1. CuCl2 (I-42d): r²SCAN+U density 3.02 g/cm3, decomposition energy (negative if stable) 99 meV/atom [lab value: CuCl2 (tolbachite, C2/m): density = 3.4 g/cm³]